BiTl2Ag3O6 [C2/m], +1.6% biaxial strain in the (100) plane by HSE06 (remark: without LO-TO splitting) -> top zone-centre optical mode 540 cm⁻¹